Simulation summary

1. *CH3CH(CH3)OH → *CH3CH(CH2)OH + *H on PF3*-precovered Mo(110), 3.6 PF3* nm⁻², cell cross-section 1.12 nm^2: r²SCAN+rVV10//rev-vdW-DF2 (remark: the same calculation in rev-vdW-DF2 missed its lab check on clean surfaces' barriers) activation energy from the adsorbed reactant 0.55 eV, difference in gas-referenced transition-state energy between the covered and clean surfaces (covered − clean) -0.42 eV
2. F-for-O substitution in amorphous In-Zn oxide with 1 In to every 5 Zn, site: O, original first shell: 3 Zn at 1.96/1.98/2.00 Å + 1 In at 2.23 Å: r2SCAN (remark: a learned potential made the glass; not checked against measurements; one site in one model) Fermi level, counted upwards from the conduction band minimum, at which the ion takes two electrons and parts into a neutral O vacancy and a distant ion (charge +1) 1.15 eV
3. HfO2 (space group Pca21), Mg on Hf's site next to N on O's site, charge +2, spin 1/2, on the O site with 3 Hf at a mean 2.10 Å, about C1 symmetry, nucleus: O with 4 Hf at 2.12 to 2.28 Å, 2.55 Å from the atom with the most spin: HSE06 (remark: the electron may be partly the host's own) ¹⁷O principal hyperfine coupling constant (smallest in magnitude) -1.58 MHz, intermediate-magnitude principal value of the ¹⁷O hyperfine tensor -1.65 MHz, ¹⁷O A-tensor eigenvalue of largest magnitude -9.85 MHz, core contribution to the ¹⁷O Fermi contact term 1.85 MHz
4. amorphous 1:1:4 indium-gallium-zinc oxide, O atom (bonded to 4 Zn; 3.41 Å from the defect) at an O vacancy with one H 2.1 Å away (charge -1; as H on metal; the missing O was bonded to 1 Ga and 2 Zn; the metals nearest to the vacant site are Ga at 1.5 Å, Zn at 1.6 Å, Zn at 1.9 Å, Ga at 3.3 Å and Zn at 3.4 Å): r2SCAN (remark: not checked against measurements; a learned potential made the glass; it may ionize in a larger cell; metals trap two of the electrons, and in HSE06 such forms are almost never as stable as charge +1; without the cell's charged background, about 0.2 eV higher per unit of positive charge; with the core hole its sign may differ) initial-state ΔBE(O 1s) vs. the O mean in the defect-free film -0.15 eV, defect-induced initial-state shift in the O 1s binding energy of the same atom -0.16 eV
5. hafnium zirconate (space group Pc), La atom occupying a Hf lattice site neighboring a N atom occupying an O lattice site (La_Hf–N_O), polar orthorhombic phase, Hf and Zr in alternate (001) planes, charge +2, at a 4-fold site of O, C1 symmetry, local vibrational mode: the 2nd highest of 2: RPBE at r²SCAN's lattice (remark: its lab check passed, but had no case like this; may lie within the host's longitudinal optical band) harmonic frequency ω 781 cm^-1
6. aqueous oxidation of the Si-Si bond of SiH2(NH2)-SiH3 (a cluster model of silicon-rich nitride) by H2O2, 1 M etchant, +3 explicit H2O, multi-step oxidation: ωB97M-V/SMD//B3LYP-D4 (remark: this method missed its lab check; probably too high, as this functional overestimates saddles with a long O-O bond) electronic energy of the third transition state relative to the separated reactants (2 Si-O bonds form, Si-Si breaks and O-O breaks) -7.3 kJ/mol
7. clean (111)B surface of GaAs with 2×2 reconstruction, reaction Si2H6(g) → SiH3* + SiH3* (dissociative adsorption) at two atoms of one trimer (bare As and bare As), periodic surface cell, 1.66 nm²: rev-vdW-DF2//r²SCAN+rVV10 (remark: not checked against measurements) adsorption energy before reaction (negative if bound) -0.35 eV, E(product) − E(separated reactants) -0.31 eV
8. amorphous InGaO_x (In/Ga = 3/1), Ga atom (bonded to 6 O; 2.60 Å from the defect) at interstitial H (charge +1; as a hydroxyl; nearest metals In at 2.6 Å, Ga at 2.6 Å, Ga at 2.7 Å, In at 2.9 Å and In at 2.9 Å): r2SCAN (remark: not checked against measurements; a learned potential made the glass; without the cell's charged background, about 0.2 eV higher per unit of positive charge; with the core hole its sign may differ) initial-state ΔBE(Ga 1s) vs. the Ga mean in the defect-free film 0.21 eV, defect-induced initial-state shift in the Ga 1s binding energy of the same atom 0.29 eV